Calculated properties

According to r2SCAN on r2SCAN+rVV10 geometries, a surface N atom (bonded to 2 Si, and to O of the adsorbate; 0.3 Å below the adsorbate-free surface's top heavy atom) beside intact adsorbed O2 on bare (0001)-oriented β-Si3N4 surface (coverage 0.67 per nm²) (remark: the surface is metastable, as it has a lower form; at best metastable, as a reacted form is lower) has a ground-state Bader charge of N of -1.30 e and a q_Bader(N) with the core hole (hole charge included) of -1.08 e.
According to r2SCAN on r2SCAN+rVV10 geometries, an N atom (in C11H24N3Zr; bonded to 2 C and Zr; N-C 1.44 to 1.45 Å, N-Zr 2.04 Å) of reacted ZrCp(NMe2)3 (turned into C11H24N3Zr (with H from the slab, on O)) on amorphous SiO2 with 4.1 OH per nm² (coverage 0.69 per nm²) (remark: one small patch, and a learned potential made the glass; the surface is metastable, as it has a lower form; other products may be lower) has a ground-state Bader charge of N of -1.27 e, a q_Bader(N) with the core hole (hole charge included) of -1.20 e and a Bader electron gain ΔN of the adsorbate in response to core ionization (overestimates the transferred charge) of 0.08.